Computed values

Formula  Symmetry  System  Functional  Density of states within about 0.2 eV of the Fermi energy [states/eV per atom]
Hf2PdN  Cmcm  uniaxial strain ∥ [100]: +3%  MS1  0.610